{"formula": "PtSn₂Se₆", "sg": "P3̄1m", "case": "-0.75% equibiaxial strain in (0001)", "xc": "LDA", "wavenumber of the lowest-lying optical phonon at the Brillouin zone centre (negative if imaginary) [cm-1]": 48.44}
{"formula": "SnInAu₂", "sg": "R3m", "xc": "PET-OMAD-S (machine-learned potential)", "wavenumber of the lowest-lying optical phonon at the Brillouin zone centre (negative if imaginary) [cm-1]": 62.91}